First-principles data

| Crystal | System | Theory | Shortest Ir-N separation between the reactant's central atom and its leaving ligand [angstrom] | Longest Ir-N bond length to the leaving ligand in the reactant [angstrom] | Overall Wiberg-Mayer bond order between the leaving ligand and the rest of the complex | Bader fragment charge of the leaving ligand before dissociation [e] | ΔE_elec for dissociation into unrelaxed fragments [kJ/mol] |
|---|---|---|---|---|---|---|---|
| gas-phase reaction Ir(iPr-amd)(chd) → Ir(chd) + iPr-amd | chd: 1,3-cyclohexadiene, iPr-amd: N,N'-diisopropylacetamidinato | PBE0-D3(BJ) | 2.070 | 2.079 | 0.89 | -0.43 | 560 |
| gas-phase reaction Ir(iPr-amd)(C2H4)2 → Ir(C2H4)2 + iPr-amd | iPr-amd: N,N'-diisopropylacetamidinato | PBE0-D3(BJ) | 2.077 | 2.090 | 0.87 | -0.42 | 520 |